PBEsol on HSE06 geometries run on silicon-I, Al–Ni defect pair (Al_Si–Ni_i), charge 0, spin 1/2, about Cs symmetry, nucleus: Si with 4 Si at 2.34 to 2.36 Å, 4.48 Å from the atom with the most spin, mean of 2 alike (remark: rough, as it's sensitive to the k-mesh; the isotropic part lacks core polarization) finished: isotropic ²⁹Si hyperfine coupling a = -2.58 MHz, axial ²⁹Si hyperfine coupling b (A∥ = a + 2b) = -2.41 MHz